First-principles data

crystal, symmetry, system, theory, result
TaNb11(001) surface, Immm, 4.9 Å film, DFT (r2SCAN), ⟨dNN⟩ 2.738 Å; distance between the top and bottom atomic planes of the slab 2.901 Å; closest atom–atom distance 2.735 Å
InAl4P3Sb2(11-20) surface, R3m, 6.2 Å film, hybrid DFT (HSE06), ⟨dNN⟩ 2.422 Å; distance between the top and bottom atomic planes of the slab 4.957 Å; closest atom–atom distance 2.310 Å
InSb2Se(010) surface, P-1, 7.0 Å film, hybrid DFT (HSE06), ⟨dNN⟩ 2.743 Å; distance between the top and bottom atomic planes of the slab 4.981 Å; closest atom–atom distance 2.668 Å
InPd4Sb3(010) surface, Imm2, 11.2 Å film, DFT (r2SCAN), ⟨dNN⟩ 2.676 Å; closest atom–atom distance 2.594 Å
Sn2Te3, R-3m, "sheet, 1 layer", r2SCAN+rVV10, ⟨dNN⟩ 2.979 Å; distance between the outermost atomic planes 7.300 Å; unit cell dimension a 4.193 Å
Rb2Pd3S4(010) surface, Fddd, 10.7 Å film, DFT (r2SCAN), ⟨dNN⟩ 2.538 Å; distance between the top and bottom atomic planes of the slab 8.877 Å; closest atom–atom distance 2.282 Å
Ti3Mo2(0001) surface, R-3m, 9.1 Å film, DFT (r2SCAN), ⟨dNN⟩ 2.611 Å; distance between the top and bottom atomic planes of the slab 7.773 Å; closest atom–atom distance 2.542 Å
zinc tungstate(010) surface, P21/c, 4.7 Å film, hybrid DFT (HSE06), ⟨dNN⟩ 1.831 Å; distance between the top and bottom atomic planes of the slab 4.077 Å; closest atom–atom distance 1.782 Å
CoNi2Se4(010) surface, C2/m, 3.6 Å film, DFT (r2SCAN), ⟨dNN⟩ 2.263 Å; distance between the top and bottom atomic planes of the slab 2.140 Å; closest atom–atom distance 2.252 Å
ZrV4Ru5(110) surface, P4/mmm, 6.3 Å film, DFT (r2SCAN), ⟨dNN⟩ 2.520 Å; distance between the top and bottom atomic planes of the slab 4.774 Å; closest atom–atom distance 2.443 Å
IrCo7Ni2, C2/m, "(110) surface, 9.8 Å film", DFT-PBEsol, ⟨dNN⟩ 2.383 Å; distance between the top and bottom atomic planes of the slab 8.996 Å; closest atom–atom distance 2.329 Å
KCNSe(010) surface, Pbcm, 16.7 Å film, DFT (r2SCAN), ⟨dNN⟩ 1.766 Å; distance between the top and bottom atomic planes of the slab 15.97 Å; closest atom–atom distance 1.177 Å